Calculated properties

crystal & space group & system & theory & remark & result \\
\hline
wurtzite aluminum nitride & - & gallium–lithium complex (Ga(Al)–Li(Al)) & HSE & - & total magnetization for charge state q = 0 2 μB; total magnetization for charge state q = -1 1 μB; total magnetization for charge state q = -2 0 μB \\
2H-molybdenum disulphide & P6_3/mmc, #194 & nitrogen–vacancy complex (N(S)–v(Mo)) & HSE & N_S–v_Mo can rearrange into a lower defect; another spin is within 0.1 eV & total magnetization for charge state q = 0 1 μB \\